First-principles data

aqueous reaction of [BF3-F]⁻ with H3O⁺ that splits the B-F bond by acid hydrolysis, extra explicit H2O: 3, etchant: 1 mol/L, pathway: direct, no adduct; PBE0-D3(BJ)/SMD//B3LYP-D4 (remark: this method missed its lab check); Gibbs energy barrier at 25 °C (largest rise from the reactants or any minimum reached first): 126.3 kJ/mol; log10 of the Eyring rate per bond in s⁻¹ (25 °C, 1 mol/L of etchant): -9.3